Ir (Fm-3m), interstitial oxygen atom at the 1/2⟨110⟩ edge dislocation, b = 1/2⟨110⟩, line direction ⟨112⟩, slip plane (111), defect spacing of 9.4 Å along the line by r²SCAN on PBEsol geometries (remark: this method missed its lab check in other metals) → binding energy to the dislocation (positive if they attract) 2.19 eV